Calculated properties

Calculations on the aqueous cleavage of the Si-O bond of SiF-O at a corner of the cube Si8O12, whose other corners bear H (a cluster model of SiO2) by HF2⁻ (3 additional explicit H₂O, etchant at 1 mol L⁻¹, associative reaction path) with LC-ωPBE-D3(BJ)/SMD//B3LYP-D4 (remark: this method missed its lab check; in ωB97M-V/SMD it lies below a neighboring minimum, so is no barrier from that side) yield a G_rel of the 3rd TS (H transfer, T = 25 °C, zero at separated reactants) of 33.8 kJ/mol.
With PBE0-D3(BJ)/SMD//B3LYP-D4, we obtain for the reaction of H3PO4 with Ga(OH)2(H2O)–PH2 (model compound for GaP) that cleaves the Ga–P linkage in aqueous solution (no extra explicit H2O, [etchant] = 1 M, pathway where the new group coordinates to the metal first) (remark: this method missed its lab check; no saddle was found, so a constrained structure stands in for it; in ωB97M-V/SMD it lies below a neighboring minimum, so is no barrier from that side; includes the metal's uptake of water; the metal may hold too few waters) a Gibbs free energy change from the isolated reactants to transition state 3 (gallium–phosphorus bond scission) at 25 °C of -20.9 kJ/mol.
With PBE0-D3(BJ)/SMD//B3LYP-D4, we obtain for cleavage of B-O in BF2-OSi(OH)3 (cluster model for borosilicate glass) by 2 × HF, in water (with 3 extra water molecules treated explicitly, 1 mol L⁻¹ preassembled etchant, via an associative pathway) (remark: this method missed its lab check; no saddle was found, so a constrained structure stands in for it) a Gibbs free energy change from the isolated reactants to transition state 3 (boron–oxygen bond scission) at 25 °C of 43.6 kJ/mol.
Calculations on aqueous-phase B–O bond scission by H2O, assisted by H3PO4, in the B(OH)F–OSi(OH)3 cluster model of borosilicate glass (3 additional explicit H₂O, etchant at 1 mol L⁻¹, associative reaction path) with LC-ωPBE-D3(BJ)/SMD//B3LYP-D4 (remark: this method missed its lab check) yield a G_rel of the 3rd TS (H transfer, T = 25 °C, zero at separated reactants) of 27.3 kJ/mol and a Gibbs energy ΔG at 25 °C of the third intermediate (an adduct) referenced to infinitely separated reactants of 21.2 kJ/mol.
Calculations on aqueous-phase Si–N bond scission by F⁻/NH4⁺ in the SiN_x model cluster Si(OH)F2-NHSiH3 (with 3 extra water molecules treated explicitly, 1 mol L⁻¹ preassembled etchant, via an associative pathway) with LC-ωPBE-D3(BJ)/SMD//B3LYP-D4 (remark: this method missed its lab check; in ωB97M-V/SMD it lies below a neighboring minimum, so is no barrier from that side) yield a G_rel of the 3rd TS (H transfer, T = 25 °C, zero at separated reactants) of 11.9 kJ/mol.
Calculations on the wet-etch step in which aqueous F⁻ with NH4⁺ cleaves the Si-Si bond of SiH(OH)2-SiH3 (cluster model of Si) (with 3 extra water molecules treated explicitly, 1 mol L⁻¹ preassembled etchant, via an associative pathway) with r²SCAN-D4/SMD//B3LYP-D4 (remark: this method missed its lab check; in ωB97M-V/SMD it lies below a neighboring minimum, so is no barrier from that side) yield a G_rel of the 3rd TS (H transfer, T = 25 °C, zero at separated reactants) of 16.2 kJ/mol.
Calculations on the aqueous cleavage of the Si-N bond of Si(NH2)F2-NHSiH3 (a cluster model of silicon nitride) by HF with HCl (3 further explicit waters, etchant at 1 mol/L, its parts already together, associative path) with ωB97M-V/SMD//B3LYP-D4 (remark: this method missed its lab check; in ωB97M-V/SMD it lies below a neighboring minimum, so is no barrier from that side) yield a free-energy change at 25 °C on going from the isolated reactants to the third transition state (formation of the Si-O bond) of -53.5 kJ/mol.
With PBE0-D3(BJ)/SMD//B3LYP-D4, we obtain for the aqueous cleavage of the Si-O bond of Si(C(CH3)3)(OH)2-OSiH3 (a cluster model of a low-k film or a silane's monolayer) by HF with H3O⁺ (3 further explicit waters, etchant at 1 mol/L, its parts already together, associative path) (remark: this method missed its lab check; in ωB97M-V/SMD it lies below a neighboring minimum, so is no barrier from that side) a G_rel of the 3rd TS (H transfer, T = 25 °C, zero at separated reactants) of 61.7 kJ/mol and a fourth transition-state free energy with respect to infinitely separated reactants (silicon–oxygen bond cleavage, 25 °C) of 59.2 kJ/mol.
Calculations on the reaction Si(CH3)(NH2)2-NHSiH3 + HO2⁻ (aq, Si-N cleavage, anion O-O bond kept, SiCN cluster model) (3 additional explicit H₂O, etchant at 1 mol L⁻¹, associative reaction path) with r²SCAN-D4/SMD//B3LYP-D4 (remark: this method missed its lab check; in ωB97M-V/SMD it lies below a neighboring minimum, so is no barrier from that side) yield a Gibbs free energy change from the isolated reactants to transition state 3 (silicon–nitrogen bond scission) at 25 °C of 59.8 kJ/mol.
Calculations on hydrolysis of the Si–O bond in SiF3-OTi(OH)3 (titanium silicate cluster model) by water in aqueous solution (neat H₂O, associative path, 3 added explicit H₂O) with ωB97M-V/SMD//B3LYP-D4 (remark: this method missed its lab check; the vibrations don't confirm a saddle; includes the metal's uptake of water; the metal may hold too few waters; forms with a further bridge, which can be much lower, were left out) yield a Gibbs free energy change from the isolated reactants to transition state 3 (silicon–oxygen bond scission) at 25 °C of 38.2 kJ/mol.
With PBE0-D3(BJ)/SMD//B3LYP-D4, we obtain for Si-H cleavage, SiH2(GeH3)-H cluster for SiGe, OH⁻ with N(CH3)4⁺, aqueous (with 3 extra water molecules treated explicitly, 1 mol L⁻¹ preassembled etchant, via an associative pathway) (remark: this method missed its lab check; in ωB97M-V/SMD it lies below a neighboring minimum, so is no barrier from that side) a G_rel of the 3rd TS (H transfer, T = 25 °C, zero at separated reactants) of 40.9 kJ/mol.
With r²SCAN-D4/SMD//B3LYP-D4, we obtain for HF2⁻ attack on a SiF3-OSiH3 cluster representing SiO2 with Si–O bond rupture in aqueous medium (6 additional explicit H₂O, etchant at 1 mol L⁻¹, associative reaction path) (remark: this method missed its lab check; in ωB97M-V/SMD it lies below a neighboring minimum, so is no barrier from that side) a G_rel of the 3rd TS (H transfer, T = 25 °C, zero at separated reactants) of -42.5 kJ/mol.